single-layer GaInS₂Se with the α-In₂Se₃ structure, layer sequence S–Ga–Se–In–S from the bottom (fixed-lattice uniform reversal, polar form with bottom tetrahedral metal) was studied in DFT (LDA) (remark: not checked against measurements), where its polarisation switching barrier measured from the polar form equals 326.21 meV per 5-atom cell and its reverse switching barrier (reversed → polar) equals 13.17 meV per 5-atom cell. Within HSE06 on r2SCAN+rVV10 geometries, an α-In₂Se₃-structured Al₂O₃ single layer (uniform switching path, fixed lattice constants) (remark: not checked against measurements; not at this method's own saddle) is found to have a ferroelectric switching barrier of 91.26 meV per 5-atom cell. Within HSE06 on r2SCAN+rVV10 geometries, single-layer AlInSeTe₂ with the α-In₂Se₃ structure, layer sequence Te–Al–Se–In–Te from the bottom (fixed-lattice uniform reversal, polar form with bottom tetrahedral metal) (remark: not checked against measurements; not at this method's own saddle) is found to have a polarisation switching barrier measured from the polar form of 264.58 meV per 5-atom cell.